DFT results

Calculations on Fe3Pt4Ni2(001) (C2/m) (thickness t = 7.6 Å) with HSE12s yield a net magnetic moment of 1.59 μB per atom.
Calculations on an atomically thin sheet of NiBi2F8 (C2/m) (1-layer slab) with HSE06 hybrid DFT (remark: not the ground state) yield a net magnetic moment of 0.18 μB per atom.
Calculations on the (0001) surface of Co3Ni3Cu (P63/m) (10.0 Å film) with r2SCAN+rVV10 yield a net magnetic moment of 1.13 μB per atom.
Calculations on the (11-20) surface of BaRhBiO6 (P312) (8.1 Å film) with BEEF-vdW yield a net magnetic moment of 0.07 μB per atom.
With HISS, we obtain for a (11-20) film of GdB2 (about 8 Å thick, with Hf for the outermost Gd) a net magnetic moment of 1.41 μB per atom.
With DFT (PBEsol), we obtain for a slab model of the (001) surface of Mn3P (thickness ≈ 9 Å) (remark: not the ground state; doubtful) a net magnetic moment of 0.93 μB per atom.
With HSE06 hybrid DFT, we obtain for the (110) surface of Rb2NaNiF6 (Fm-3m) (5.9 Å film) a net magnetic moment of 0.10 μB per atom.
With TASK, we obtain for PuIn (P4/mmm) a net magnetic moment of 2.98 μB per atom.
With DFT (PBEsol), we obtain for Fe2Pt3(100) (Fdd2) (thickness t = 4.6 Å) a net magnetic moment of 1.52 μB per atom.
Calculations on MoCo5(10-10) (P-62m) (thickness t = 15.1 Å) with HSEsol yield a net magnetic moment of 1.53 μB per atom.
With HSE06 hybrid DFT, we obtain for Fe2NiGa(110) (F-43m) (thickness t = 4.0 Å) a net magnetic moment of 1.74 μB per atom.
Calculations on ZrNbMn4(10-10) (P-3m1) (thickness t = 12.5 Å) with HSE06 hybrid DFT yield a net magnetic moment of 1.98 μB per atom.
With HSE06 hybrid DFT, we obtain for Fe8Pt6CoPd (P-1) a net magnetic moment of 1.95 μB per atom.
With r2SCAN+rVV10, we obtain for FeNb2S6 (C2/m) a net magnetic moment of 0.27 μB per atom.
With HISS, we obtain for a slab model of the (10-10) surface of AgTl2VCl6 (approximately 12 Å thick, indexed in the ordered unit cell, with F on the outermost Cl sites) a net magnetic moment of 0.20 μB per atom.
Calculations on Fe2MnGeN(100) (I4/mcm) (thickness t = 7.7 Å) with vdW-DF2 (remark: not the ground state) yield a net magnetic moment of 0.51 μB per atom.
With optB88-vdW, we obtain for Cr3Co(001) (Cmcm) (thickness t = 8.0 Å) (remark: doubtful) a net magnetic moment of 0.50 μB per atom.
Calculations on Fe6SiGe2(10-10) (P-62m) (thickness t = 16.7 Å) with HSE06 hybrid DFT yield a net magnetic moment of 1.66 μB per atom.
Calculations on Ti2CrRh(110) (P4/mmm) (thickness t = 10.6 Å) with DFT (PBEsol) yield a net magnetic moment of 0.34 μB per atom.
With rev-vdW-DF2, we obtain for a sheet of H2CoO2 (P-3m1) (1 layer) a net magnetic moment of 0.60 μB per atom.
With HSE06 hybrid DFT, we obtain for the (010) surface of Pd3Ni2 (C2/c) (13.1 Å film) a net magnetic moment of 0.61 μB per atom.
With mBEEF, we obtain for YbCr2Si2(100) (I4/mmm) (thickness t = 7.4 Å) (remark: doubtful; 4f moments left out) a net magnetic moment of 0.14 μB per atom.
With DFT-LDA, we obtain for an atomically thin sheet of Fe2NiTe2 (Ibam) (1-layer slab) a net magnetic moment of 1.13 μB per atom.
Calculations on OsHBr4Cl2 (P-1) with r2SCAN+D3(BJ) yield a net magnetic moment of 0.38 μB per atom.